Computed values

r2SCAN+rVV10 gives Ag3SnSe2S2 [C2] an Ag 4d electron count per atom (filled states) of 9.7, a silver 4d band centre (filled states only, Fermi level at zero) of -3.46 eV, a Sn 5s electron count per atom (filled states) of 1.2, a tin 5s band centre (filled states only, Fermi level at zero) of -8.37 eV, a Sn 5p electron count per atom (filled states) of 2.0 and a Se 4p electron count per atom (filled states) of 4.7. r2SCAN+rVV10 predicts that Ba5SrS6 [C2/m] has a mean Ba Bader volume of 27.5 Å^3, a mean Sr Bader volume of 20.0 Å^3 and a mean S Bader volume of 37.2 Å^3. r2SCAN+U+rVV10 gives Na3VCl6 [C2] an electron effective mass of 12.00 m_0. DFT (r2SCAN) gives PdPt2Ag [P4/mmm] a plasma frequency ωp of 6.51 eV, a square root of the mean-square Fermi velocity of 5.05 ×10⁵ m/s, a resistivity–mean free path product (ρλ) of 6.79 ×10⁻¹⁶ Ω m², a lowest plasma frequency ωp of 6.03 eV, a Drude plasma energy (maximum over directions) of 6.74 eV and a resistivity × MFP along the best axis of 6.51 ×10⁻¹⁶ Ω m².